Simulation summary

We ran hybrid DFT (HSE06) on the (100) surface of Mg3CdTe4 (P-43m) (ending in Cd (out of MgCd) over 2 Te, from the bulk band edges) and found that its E_vac − E_CBM is 3.29 eV.